orthorhombic Al3Pt2Ir in Fmmm, #69, Zn substitutional on Al (next to 4 Al, 2 Ir and 6 Pt), on 1 of 12 sublattice sites / DFT (PBEsol) / substitution energy E_sub 0.72 eV
monoclinic Ga4Pd4Y3 in C2/m, #12, Cd substitutional on Ga, on 1 of 12 sublattice sites / DFT (PBEsol) / substitution energy E_sub 0.88 eV